DFT results

| Formula | System | Functional | Remark | Result |
|---|---|---|---|---|
| hydrogen-terminated silicon (110) with one Si-H bond per top-layer atom | etch step (*Si)(*SiH)2SiH + NH3(g) → (*Si)(*SiH)SiH(NH2) + *SiH2 (NH3 breaking the Si-Si chain bond), A_cell = 1.25 nm² | transition-state theory on r2SCAN+rVV10 | this method missed its lab check on barriers | log10 of the reaction rate per free site in s⁻¹ from the gas phase at 1 Torr and 25 °C -24.6; log10 of the reaction rate per free site in s⁻¹ from the gas phase at 1 Torr and 250 °C -13.0; log10 of the reaction rate per free site in s⁻¹ from the gas phase at 1 Torr and 600 °C -6.6; log10 of the rate constant in s⁻¹ for passage from the adsorbed state through the TS at 25 °C -18.4 |
| hydroxylated low-quartz SiO2(0001) with 9.7 geminal Si-OH per nm² | etch step (*O)2Si(OH)2 + HF(g) → (*O)2SiF(OH) + H2O(g) (HF replacing OH, with a neighbouring group of the surface as the proton's relay), 1.44 nm² slab cell | transition-state theory on RPBE//r2SCAN+rVV10 | r2SCAN+rVV10 missed its lab check on barriers; a lower path may exist | log10 of the reaction rate per free site (s⁻¹) from the gas at 1 Torr and 25 °C -17.4; log10 of the reaction rate per free site (s⁻¹) from the gas at 1 Torr and 250 °C -9.1; log10 of the reaction rate per free site (s⁻¹) from the gas at 1 Torr and 600 °C -4.7; lg(k/s⁻¹) at 25 °C, reactant already adsorbed -11.4; lg(k/s⁻¹) at 250 °C, reactant already adsorbed -1.4 |